{"compound": "MgCu3Ga3", "space_group": "R-3", "method": "r2SCAN", "number of 3d electrons per copper atom in filled states": 9.7, "Cu 3d-band center vs. EF (occupied states) [eV]": -3.57, "number of 4s electrons per gallium atom in filled states": 1.2, "Ga 4s-band center vs. EF (occupied states) [eV]": -6.83, "number of 4p electrons per gallium atom in filled states": 2.6, "Ga 4p-band center vs. EF (occupied states) [eV]": -3.49}
{"compound": "AgPd2RhBa6", "space_group": "No. 146", "method": "r2SCAN", "logarithmic volume derivative of the magnetic moment": -1.03, "bulk modulus [GPa]": 19.0}
{"compound": "BiIrF8", "space_group": "P21/m", "method": "r²SCAN+rVV10", "valence-band hole effective mass at an angle of 5° to a [m₀]": 5.2}
{"compound": "GaZn6Cu", "space_group": "No. 123", "method": "r2SCAN", "reflectivity at 450 nm [%]": 75, "reflectivity at 550 nm [%]": 87, "reflectivity at 633 nm [%]": 92, "reflectivity at 650 nm [%]": 92}
{"compound": "Fe4NbZr", "space_group": "No. 164", "method": "r2SCAN", "zirconium site moment [μB]": -0.64, "niobium site moment [μB]": -0.38}
{"compound": "InPd5Ge", "space_group": "No. 123", "method": "r2SCAN", "plasma energy [eV]": 5.33, "rms Fermi velocity ⟨v_F²⟩^(1/2) [×10⁵ m/s]": 7.98, "electrical resistivity times electron MFP [×10⁻¹⁶ Ω m²]": 14.5, "plasma frequency along the direction where it is lowest [eV]": 5.20, "plasma frequency along the direction where it is highest [eV]": 5.60, "ρλ along the most favorable axis [×10⁻¹⁶ Ω m²]": 12.6}
{"compound": "NaCuSO4F", "space_group": "No. 15", "method": "r²SCAN+U", "E_f [eV per atom]": -1.8}
{"compound": "C3N", "space_group": "No. 65", "method": "r²SCAN+rVV10", "D(EF) [per eV per atom]": 0.003}
{"compound": "WMnO3", "space_group": "No. 148", "method": "r²SCAN+U shifted to the HSE06 gap", "long-wavelength index of refraction": 2.52, "electronic dielectric constant": 6.36, "589 nm refractive index": 2.06, "optical birefringence (λ → ∞)": 0.294, "birefringence at 589 nm": 0.371, "direct absorption onset at α = 1 μm⁻¹ [eV]": 0.98}
{"compound": "C30H24MnN4O8", "space_group": "No. 2", "method": "r²SCAN+rVV10", "E_f [eV per atom]": -0.3}
{"compound": "InCl2F", "space_group": "No. 71", "method": "r²SCAN with spin–orbit coupling", "spin-orbit-induced spin splitting in the valence band [meV]": 0.00, "valence-band linear Rashba/Dresselhaus spin-splitting coefficient [eV Å]": 0.00, "CB spin splitting [meV]": 0.00, "SOC-induced spin-splitting parameter α (conduction band) [eV Å]": 0.00}
{"compound": "VSrF7", "space_group": "No. 11", "method": "r2SCAN", "second-order elastic constant C11 [GPa]": 82.4, "second-order elastic constant C12 [GPa]": 34.9, "second-order elastic constant C13 [GPa]": 34.2, "second-order elastic constant C22 [GPa]": 105, "second-order elastic constant C23 [GPa]": 44.7, "second-order elastic constant C33 [GPa]": 107}
{"compound": "Y3Ir3In2Sn", "space_group": "Amm2", "method": "r2SCAN", "yttrium 4d density of states at the Fermi energy per eV per yttrium atom": 0.70, "iridium 5d density of states at the Fermi energy per eV per iridium atom": 0.44, "indium 5s density of states at the Fermi energy per eV per indium atom": 0.040, "indium 5p density of states at the Fermi energy per eV per indium atom": 0.55, "tin 5s density of states at the Fermi energy per eV per tin atom": 0.037, "tin 5p density of states at the Fermi energy per eV per tin atom": 0.56}
{"compound": "ordered Hf0.5Zr0.5Ge2", "space_group": "No. 38", "method": "r2SCAN", "D(EF) [per eV per atom]": 0.27}
{"compound": "LiRa2IO6", "space_group": "Fm-3m", "method": "r2SCAN", "shortest I–O bond length [Å]": 1.90, "shortest Li–O bond length [Å]": 2.29, "shortest Ra–O bond length [Å]": 2.97}
{"compound": "C16H12Cl2N4Zn", "space_group": "No. 2", "method": "r²SCAN with spin–orbit coupling", "spin-orbit-induced spin splitting in the valence band [meV]": 0.00, "valence-band linear Rashba/Dresselhaus spin-splitting coefficient [eV Å]": 0.00, "CB spin splitting [meV]": 0.00, "SOC-induced spin-splitting parameter α (conduction band) [eV Å]": 0.00}